Simulation summary

Task: estimate the optB88-vdW//r2SCAN+rVV10 result for the reaction Mo(PhEt)2 → Mo(PhEt)* + PhEt* (Mo(PhEt)2 = bis(ethylbenzene)molybdenum) at a full inhibitor layer of acetylacetone (enol) (bound by Hacac → C5H7O2* + ½ H2; 3.3 per nm²), less one molecule per cell, on clean Mo(110) surface (A = 1.54 nm² per cell) (remark: not checked against measurements; from a constrained structure, not a true saddle; the top may be a constrained point on the way into the layer).
Answer: transition-state energy relative to the separated reactants 1.73 eV

Task: estimate the rev-vdW-DF2//r2SCAN+rVV10 result for the reaction O-H* + CoCp(CO)2 → O-Co(CO)2* + CpH (CoCp(CO)2 = dicarbonyl(cyclopentadienyl)cobalt) at a full inhibitor layer of acetic acid (bound by AcOH + OH* → C2H3O2* + H2O; 3.4 per nm²) on amorphous SiO2 with 4.1 OH/nm² (A = 1.45 nm² per cell) (remark: not checked against measurements; from a constrained structure, not a true saddle; one patch of a glass that a learned potential made; the slab has a lower form).
Answer: transition-state energy relative to the separated reactants 2.24 eV, activation barrier from the adsorbed state 2.80 eV and ΔETS, inhibited minus uninhibited surface, each at its best site 1.09 eV

Task: estimate the r2SCAN+rVV10 result for the reaction O-H* + WCl5 → O-WCl4* + HCl on TiN(111), with a full layer of O in the places of the next N, and H on one O in three (0.93 nm² cell) (remark: this method missed its lab check on barriers; a lower path may exist; other bonds change too).
Answer: transition-state energy relative to the separated reactants -0.45 eV

Q: What does r2SCAN+rVV10 give for the reaction HfCp(NMe2)3 → C11H22HfN3* + H* (by C-H scission; HfCp(NMe2)3 = (cyclopentadienyl)tris(dimethylamido)hafnium) at a full inhibitor layer of aniline (bound by aniline → C6H6N* + ½ H2; 2.7 per nm²) on clean W(110) surface (A = 1.48 nm² per cell) (remark: not checked against measurements)?
A: The transition-state energy relative to the separated reactants is 0.27 eV, the activation barrier from the adsorbed state is 1.24 eV and the ΔETS, inhibited minus uninhibited surface, each at its best site is 3.48 eV.

Task: estimate the HSE06-D3(BJ)//r2SCAN+rVV10 result for the reaction O-H* + InMe3 → O-InMe2* + CH4 (InMe3 = trimethylindium) at a full inhibitor layer of aniline (bound by aniline + OH* → C6H6N* + H2O; 4.2 per nm²) on amorphous HfO2 with 6.7 OH/nm² (A = 1.19 nm² per cell) (remark: not checked against measurements; one patch of a glass that a learned potential made).
Answer: transition-state energy relative to the separated reactants 0.90 eV, activation barrier from the adsorbed state 1.59 eV, ΔETS, inhibited minus uninhibited surface, each at its best site 1.74 eV, adsorbed-product state energy with respect to the isolated reactants -0.89 eV and overall reaction energy, separated reactants to separated products -1.50 eV

Task: estimate the r2SCAN+rVV10 result for the reaction Ru(tmm)(CO)3 → Ru(tmm)(CO)2* + CO (Ru(tmm)(CO)3 = tricarbonyl(trimethylenemethane)ruthenium) at a full inhibitor layer of butanethiol (bound by BuSH + OH* → C4H9S* + H2O; 5.8 per nm²), less one molecule per cell, on hydroxylated (0001) surface of hexagonal La2O3 with 10.0 OH groups per nm² (A = 1.20 nm² per cell) (remark: not checked against measurements; from a constrained structure, not a true saddle; the slab has a lower form; the surface has many forms, and lower ones may exist).
Answer: transition-state energy relative to the separated reactants 3.24 eV, activation barrier from the adsorbed state 3.87 eV and ΔETS, inhibited minus uninhibited surface, each at its best site 2.43 eV

Q: What does r2SCAN+rVV10 give for the reaction MoO2(acac)2 → C10H13MoO6* + H* (by C-H scission; MoO2(acac)2 = bis(acetylacetonato)dioxomolybdenum) on clean Ru(0001) surface (A = 1.57 nm² per cell) (remark: this method missed its lab check on barriers; a structure isn't fully relaxed)?
A: The transition-state energy relative to the separated reactants is -3.76 eV.

Q: What does r2SCAN+rVV10 give for the reaction O-H* + SiH2Cl2 → O-SiH2Cl* + HCl on amorphous Al2O3 with 7.2 OH/nm² (A = 1.11 nm² per cell) (remark: this method missed its lab check on barriers; a lower path may exist; an adduct forms first, over the path's highest saddle; one patch of a glass that a learned potential made; other bonds change too; the saddle covers only part of the step; the slab has a lower form)?
A: The transition-state energy (relative to the separated reactants, after an earlier step) is -0.92 eV.

Q: What does rev-vdW-DF2//r2SCAN+rVV10 give for the reaction [C6H6N]* + CoCp(CO)2 → C5H5* + [C6H6N]Co(CO)2 (CoCp(CO)2 = dicarbonyl(cyclopentadienyl)cobalt) at a full inhibitor layer of aniline (bound by aniline → C6H6N* + ½ H2; 5.4 per nm²) on clean Cu(111) surface (A = 1.48 nm² per cell) (remark: not checked against measurements; the top may be a constrained point on the way into the layer)?
A: The transition-state energy relative to the separated reactants is 6.76 eV.

Q: What does optB88-vdW//r2SCAN+rVV10 give for the reaction O-[C6H11]* + Ru(EtCp)2 → O-Ru(EtCp)* + [C6H11]EtCp (Ru(EtCp)2 = bis(ethylcyclopentadienyl)ruthenium) at a full inhibitor layer of 3-hexyne (bound by hexyne + H* → C6H11*; 2.7 per nm²), less one molecule per cell, on amorphous MoO3 with 4.1 OH per nm² (a model of molybdenum's native oxide) (1.46 nm² cell) (remark: not checked against measurements; one patch of a glass that a learned potential made)?
A: The transition-state energy relative to the separated reactants is 2.46 eV, the activation barrier from the adsorbed state is 3.56 eV, the adsorbed-product state energy with respect to the isolated reactants is 1.02 eV and the overall reaction energy, separated reactants to separated products is 0.67 eV.

Task: estimate the r2SCAN+rVV10 result for the reaction HfCl4 → HfCl3* + Cl* at a full inhibitor layer of trimethoxy(propyl)silane (bound by Si(nPr)(OMe)3 → SiC6H15O3* + ½ H2; 1.4 per nm²), less one molecule per cell, on clean Co(0001) surface (A = 1.47 nm² per cell) (remark: not checked against measurements; from a constrained structure, not a true saddle).
Answer: transition-state energy relative to the separated reactants -2.28 eV, activation barrier from the adsorbed state 0.07 eV and ΔETS, inhibited minus uninhibited surface, each at its best site -0.21 eV

Task: estimate the r2SCAN+rVV10 result for the reaction N-H* + SiHCl3 → N-SiHCl2* + HCl on amorphous Si3N4 with surface densities of 4.3 NH2 and 4.3 NH per nm² (A = 1.16 nm² per cell) (remark: this method missed its lab check on barriers; a lower path may exist; an adduct forms first, over the path's highest saddle; its edge-sharing tetrahedra may be unusually reactive; one patch of a glass that a learned potential made; the slab has a lower form).
Answer: transition-state energy (relative to the separated reactants, after an earlier step) -0.39 eV and transition-state energy of an earlier step on adsorption (relative to the separated reactants) -0.21 eV